* LuAuOS (Cmme, #67): MACE-MPA-0+D3(BJ) (machine-learned potential) formation energy per atom -2.07 eV atom⁻¹
* Ir₂CuAl₄ (R3̄m, #166): TM (remark: doubtful: it includes the strain energy of another functional's geometry) formation energy per atom -0.62 eV atom⁻¹
* CuPd2In3 (P4/mmm): PBEsol formation energy per atom -0.33 eV atom⁻¹
* NaGaSe₂ (R3̄m, #166): PET-OMAD-S (machine-learned potential) formation energy per atom -0.73 eV atom⁻¹
* Mg₄SnTe₅ (Immm, #71): optB88-vdW formation energy per atom -0.78 eV atom⁻¹
* VAgGa (P4/nmm, #129): LDA formation energy per atom -0.15 eV atom⁻¹
* monoclinic aluminum orthoniobate: r2SCAN formation energy per atom -3.09 eV atom⁻¹
* Pt₅Ag₃ (R3̄m, #166): HSE06 (remark: doubtful: it includes the strain energy of another functional's geometry) formation energy per atom -0.06 eV atom⁻¹
* Ba2NiAgAs2 (P-6m2): PBEsol formation energy per atom -0.72 eV atom⁻¹
* Ti₂Ru₃Sb₂ (R3m, #160): r2SCAN formation energy per atom -0.65 eV atom⁻¹
* RbKMgGeO₄ (I4̄, #82): SevenNet-l3i5 (machine-learned potential) formation energy per atom -2.00 eV atom⁻¹
* Zr₂NiAu (P4mm, #99): r2SCAN formation energy per atom -0.40 eV atom⁻¹
* Al5N2As2Sb (R3m): r2SCAN formation energy per atom -0.41 eV atom⁻¹
* Ti₂MoZr₆N₃ (C2/m, #12): PET-OMat-S (machine-learned potential) formation energy per atom -0.86 eV atom⁻¹
* CaSiPAs (I212121): mBEEF formation energy per atom -0.71 eV atom⁻¹
* Pb₃MgSe₄ (P4/mmm, #123): PBEsol formation energy per atom -0.67 eV atom⁻¹
* Ga₃Al₂AsSb₄ (Imm2, #44): AM05 (remark: doubtful: it includes the strain energy of another functional's geometry) formation energy per atom -0.14 eV atom⁻¹
* In₂Al₃GaAs₄Sb₂ (Cm, #8): HSE06 formation energy per atom -0.37 eV atom⁻¹
* NbNiCo4 (F-43m): r2SCAN (remark: doubtful) formation energy per atom -0.03 eV atom⁻¹
* Al₃PTe₂ (I4/mmm, #139): r2SCAN (remark: doubtful: this method may have relaxed the cell to another structure than the given one) formation energy per atom -0.25 eV atom⁻¹
* chalcopyrite AgGaSe2 (I-42d): LDA formation energy per atom -0.40 eV atom⁻¹ [experiment: formation enthalpy -239.4 kJ/mol (298 K, EMF)]
* InGa3As2Sb2 (Amm2): AM05 (remark: doubtful: it includes the strain energy of another functional's geometry) formation energy per atom -0.17 eV atom⁻¹
* B8 magnesium telluride: RPA@r²SCAN formation energy per atom -1.07 eV atom⁻¹ [experiment: MgTe (wurtzite (B4), P63mc): formation enthalpy -208 kJ/mol (298 K)]
* Al₂SiGeTe₆ (Cm, #8): r2SCAN (remark: doubtful: it includes the strain energy of another functional's geometry) formation energy per atom -0.31 eV atom⁻¹